Calculated properties

DD-PBE0 gives interstitially incorporated H in amorphous In–Ga–Sn–Zn–O (atomic ratio In:Ga:Sn:Zn = 2:1:1:2) (remark: a learned potential made the glass; the activation energy is too high, to judge by measurements on In-Ga-Zn oxides) a σ(Em) for long-range migration from the deepest site, over samples, q = +1 of 0.19 eV. HISS gives H at an interstitial site in amorphous In-Ga-Zn oxide (In:Ga:Zn = 1:2:1 at. ratio) (remark: a learned potential made the glass; the activation energy is too high, to judge by measurements) a σ(Em) for long-range migration from the deepest site, over samples, q = +1 of 0.13 eV. HSE06 (relaxed in HSE06) predicts that H at an interstitial site in amorphous In-Ga-Sn oxide (In:Ga:Sn = 4:1:1 at. ratio) (remark: a learned potential made the glass; the activation energy is too high, to judge by measurements on In-Ga-Zn oxides) has a σ(Em) for long-range migration from the deepest site, over samples, q = +1 of 0.12 eV. DFT-HSE06 gives interstitial H in non-crystalline Ga2O3 (remark: a learned potential made the glass; the activation energy is too high, to judge by measurements) a σ(Em) for long-range migration from the deepest site, over samples, q = +1 of 0.19 eV. DFT-HSE06 gives an O vacancy in amorphous In-Ga-Zn oxide (In:Ga:Zn = 10:1:1) (remark: a learned potential made the glass; not checked against measurements) a σ(Em) for long-range migration from the deepest site, over samples, q = +2 of 0.23 eV.